DFT results

[HSE] Pd2NiIn (P4/mmm): magnetic moment = 0.3 μB/atom
[HSE] Rb3RuH6 (Fm-3m), under 3 GPa pressure: magnetic moment = 0.1 μB/atom
[r2SCAN+D3(BJ)] NbVBr6 (P-31m), on the lattice of NbVI6: magnetic moment = 0.2 μB/atom
[HSE] Ba3Mn2S6 (I4/mmm), spins alternating (100) planes: magnetic moment = 0.0 μB/atom
[r²SCAN] Cu3FeS4 (I-42m): magnetic moment = 0.4 μB/atom
[rMS-RPBEl] Mn3B4 (Immm): magnetic moment = 0.8 μB/atom
[SCAN0] KMnVF6 (P312): magnetic moment = 0.8 μB/atom
[LDA] CrFe3Te4 (P-43m): magnetic moment = 0.9 μB/atom